Computed values

[HSE06] O vacancy with added H near the interface of Al2O3 on GaN(0001), GaN(0001)/a-Al2O3, Ga face, interface 1, distance 0.8 Å into a-Al2O3 (remark: one site in one model; not checked against measurements): binding energy (positive if bound) relative to interstitial H 5.1 Å into the amorphous Al2O3 (Fermi level at the CBM of GaN) = 0.19 eV